Computed values

* Ag₂MnSiSe₄ (space group I4̄2m): r2SCAN+SOC MAE density 0.12 MJ/m³, magnetocrystalline anisotropy energy 0.15 meV per magnetic atom